Calculated properties

HISS run on monoclinic gallium oxide, Sr substitutional on Ga, Ga site type: 6 × O at mean 2.00 Å, spin polarization 2 μB at q = +1 and 1 μB at q = 0, metastable minimum used for q = 0 (remark: the same atoms are lower as another defect; such values missed their lab check) finished: Eem^vert (e⁻ capture, initial q = +1) = 2.73 eV
rev-vdW-DF2 run on hydroxylated monoclinic ZrO2(-111), with 4.5 bridging OH per nm², ordered monolayer of the silanetriol C6H8O3Si (O-H* + R-Si(OH)3 → O-Si(OH)2R* + H2O, R = phenyl), 4.51 molecules per nm², 2 per cell (remark: this kind of calculation missed its lab check; the silanes aren't cross-linked; includes a rearrangement of the surface) finished: monolayer thickness d between the uppermost atoms of the uncoated substrate and of the molecules, neglecting H = 5.6 Å